transition-state theory on r²SCAN+rVV10 (no better than guessing on published processes) predicts that the initial uptake of tricarbonyl(trimethylenemethane)ruthenium after the inhibitor aniline (100 Pa; a layer with a one-molecule gap in each cell wherever it stays) on bare Ru(0001) versus amorphous Si3N4 with 4.3 F and 4.3 NH per nm² (P_prec = 10 Pa) (remark: this method missed its lab check on sticking probabilities; first steps on ideal surfaces, not a film's selectivity; one patch of a glass that a learned potential made; the slab has a lower form; this approach missed its lab check on selectivity; uptake on Ru(0001) may be too high; uptake on fluorinated Si3N4 may be too low) has a log10 of the uptake rate on Ru(0001) over that on fluorinated Si3N4 (150 °C) of 15.0.